DFT results

## Ta6NbSbN8O8 [P1]
GGA-PBE results
enthalpy of mixing ΔH_mix from the Cm end members Ta3NbN4O4 and Ta3SbN4O4: 0.888 meV/atom